DFT results

crystal  symmetry  case  functional  remark  ²⁹Si isotropic hyperfine coupling constant [MHz]  axial component b of the ²⁹Si hyperfine tensor (A∥ = a + 2b) [MHz]
4H-SiC  P63mc  vanadium (V, which isn't a vacancy) on Si's site next to a vacancy of C, 4H polytype, charge +1, spin 1, on the hexagonal site of C and the hexagonal site of Si, about C3v symmetry, nucleus: Si with 3 C at 1.86 Å, 2.95 Å from the atom with the most spin, mean of 3 alike  DD-PBE0 on HSE06 geometries  the isotropic part lacks core polarization  -1.79  -2.56
c-silicon  -  Ti in an interstitial position (Ti_i), charge 0, spin 1, about C3v symmetry, nucleus: Si with 4 Si at 2.33 to 2.44 Å and 1 Ti at 2.43 Å, 2.43 Å from the atom with the most spin  PBEsol on HSE06 geometries  the ground state is unsure; the isotropic part lacks core polarization  11.0  -0.27
beta-silicon nitride  -  Mg-P pair (Mg_Si–P_Si), charge +1, spin 1, about C1 symmetry, nucleus: Si with 4 N at 1.72 to 1.74 Å, 3.54 Å from the atom with the most spin  DD-PBE0 on HSE06 geometries  the isotropic part lacks core polarization  15.8  0.15